compound & case & theory & remark & log10 of the uptake selectivity for Ru(0001) over SiO2 (ratio of rates) at 150 °C \\
\hline
bare Ru(0001) surface relative to amorphous SiO2 with 4.1 OH nm⁻² & initial uptake of tricarbonyl(trimethylenemethane)ruthenium after the inhibitor iodoethane (100 Pa; a full layer wherever it stays), gas-phase precursor at a pressure of 10 Pa & transition-state theory on r²SCAN+rVV10 (no better than guessing on published processes) & this method missed its lab check on sticking probabilities; first steps on ideal surfaces, not a film's selectivity; one patch of a glass that a learned potential made; the reference surface relaxed to a lower form; the slab has a lower form; this approach missed its lab check on selectivity; uptake on Ru(0001) is rough & -4.0 \\